DFT results

Task: estimate the r2SCAN result for Cr2TaMoC4 (Pmm2, No. 25) (+1.5% axial strain in the [010] direction).
Answer: density of states within about 0.2 eV of the Fermi level 0.475 states/eV per atom, energy relative to the unstrained cell 4.694 meV/atom and uniaxial stress, positive in tension 10.53 GPa

Task: estimate the r2SCAN result for Ti3Mo5 (Im-3m, No. 229).
Answer: density of states within about 0.2 eV of the Fermi level 1.300 states/eV per atom, shear modulus (Hill average) 16.13 GPa, Young's modulus (Hill average) 47.14 GPa, elastic constant C11 273.5 GPa, elastic constant C12 168.6 GPa and elastic constant C44 5.21 GPa

Q: What does TASK give for MnTiSb2 (P-3m1, No. 164) (with the lattice vectors of MnHfSb2)?
A: The density of states within about 0.2 eV of the Fermi level is 0.386 states/eV per atom, the mean Fermi velocity is 2.909 10⁵ m/s, the spin polarisation near the Fermi level is 59.98 % and the largest spin moment on one atom is 4.269 μB.

Q: What does r2SCAN give for Cu5SnGe (P4/mmm, No. 123)?
A: The density of states within about 0.2 eV of the Fermi level is 0.289 states/eV per atom.

Q: What does PBEsol give for Ni3In2Bi (P6/mmm, No. 191) (ε_biax = +2.25% in the (0001) plane)?
A: The density of states within about 0.2 eV of the Fermi level is 0.722 states/eV per atom, the energy relative to the unstrained cell is 11.30 meV/atom and the mean in-plane stress, positive in tension is 4.523 GPa.

Q: What does r2SCAN give for LaAuGe (P63/mmc, No. 194)?
A: The density of states within about 0.2 eV of the Fermi level is 0.412 states/eV per atom.

Task: estimate the AM05 result for Ti3SiO (Pm-3m).
Answer: density of states within about 0.2 eV of the Fermi level 1.502 states/eV per atom

Q: What does PBEsol+SOC give for Co4IrNiAl2 (Cmmm, No. 65)?
A: The density of states within about 0.2 eV of the Fermi level is 1.032 states/eV per atom, the largest spin moment on one atom is 0.598 μB and the largest orbital moment on one atom, in size is 0.030 μB.